- ordered Mg0.125Zn0.875Sn2O5 in Fmm2: r2SCANh net magnetic moment 0.0 μB/atom
- (10-2) CsBiSiS4 surface in P21/c: r²SCAN (remark: perhaps lowered by a distortion) surface energy 0.2 J/m2
- rubidium hexahydroxostannate(IV) in R-3: r2SCAN+rVV10 density 3.93 g/cm³, energy above competing phases -29 meV/atom, cohesive energy 3.90 eV/atom
- Mg3MoO6 in R3: r²SCAN (remark: with most of the surface rearranged) elongation of the equilibrium shape 1
- K2SrP4O12 in I-4: r²SCAN (remark: with most of the surface rearranged) elongation of the equilibrium shape 1, flatness of the equilibrium shape 1.27, share of the equilibrium shape on its main form of face 71 %, mean surface energy of the equilibrium shape 0.42 J/m², formation energy of a 5 nm particle -2.546 eV per atom, sphericity of the equilibrium shape 0.89
- (10-10) Ti2AlO surface in P63/mmc: r²SCAN surface energy 1.6 J/m2
- Ag7CuGa8Te8S8 in P1: HSEsol calculated band gap 1.6 eV
- Co6Al5Ge in Cmmm: r²SCAN spin polarisation of the current, negative for the minority spin 0.00 %, lowest plasma frequency of any direction 3.05 eV, highest plasma frequency of any direction 5.08 eV, resistivity times mean free path 15.9 10⁻¹⁶ Ω m², resistivity times mean free path, along the best axis 11.8 10⁻¹⁶ Ω m², resistivity times mean free path, along the worst axis 39.1 10⁻¹⁶ Ω m²
- eta-Mo3Co3N: GGA-PBEsol calculated band gap 0.0 eV
- Pr2Ir3Al in P63/mmc: GGA-PBEsol (remark: 4f levels left out) calculated band gap 0.0 eV
- Ag2BeGeS4 in I-42m: HSE06 volume 20 Å³/atom
- tricobalt boride in Pnma, double counting: fixed, kelvin: 600: r2SCAN+DMFT at 600 K with a fixed double counting, paramagnetic paramagnet's gap by DMFT 0.0 eV; vs experiment: Co3B (Pnma): band gap = 0 eV (a metal, no gap)
- SmPd5As in P4/mmm: r²SCAN bulk modulus 141 GPa
- Y7InCr8Te8O48 in P-1: r2SCAN+U net magnetic moment 0.0 μB/atom
- ZnGa2SiAs4 in I-42m: r2SCAN+rVV10 calculated band gap 1.3 eV
- Cs2HfO3 in Cmcm: r2SCAN+rVV10 volume 21 Å³/atom
- Fe3GaGe2 in P6/mmm: r²SCAN density 7.29 g/cm³, energy above competing phases 1 meV/atom, cohesive energy 4.18 eV/atom, states at Fermi level 0.30 per eV per atom
- Sr3Ir2O9 in R-3c: r²SCAN net magnetic moment 0.0 μB/atom
- LaRuSiN in P4/nmm, V(N)^× defect, N-rich: r²SCAN formation energy 2.6 eV
- Nb4FeP in I422: r²SCAN largest atomic moment 1.84 μB, magnetisation 0.00 T, size of the spin polarisation at Fermi level 0.00 %, lead of parallel spins over the best other order -47 meV per magnetic atom
- α-LiMgP: HSE06 calculated least direct gap 3.32 eV
- (11-20) iron monoarsenide surface in P63/mmc: r²SCAN (remark: perhaps lowered by a distortion) surface energy 1.0 J/m2
- (102) InSn3Bi surface in P21/m: RPBE surface energy 0.2 J/m2
- Hf3CuN in Cmcm: r²SCAN density 12.87 g/cm³, energy above competing phases -40 meV/atom, cohesive energy 6.50 eV/atom, states at Fermi level 0.60 per eV per atom